First-principles data

Formula & Case & Method & Remark & ¹¹⁵In NMR quadrupolar coupling parameter C_Q [MHz] & Asymmetry parameter of the nuclear quadrupole interaction \\
\hline
amorphous InGaZnO4 of low density (4.75 g/cm³) & In atom (with a share of the trapped electrons; neighbours O at 2.13, 2.14, 2.18 and 2.19 Å; nearest metal Ga at 2.66 Å; 2.27 Å from the defect) at an O vacancy holding one H (charge -1; as H on metal; the missing O was bonded to 1 In and 2 Ga; nearest metals Ga at 1.6 Å, Ga at 1.8 Å, In at 2.3 Å, Zn at 3.2 Å and Zn at 3.2 Å) & r2SCAN & such values missed their lab check, which had only other elements; a learned potential made the glass; metals trap two of the electrons, and in HSE06 such forms are almost never as stable as charge +1 & 237 & 0.18 \\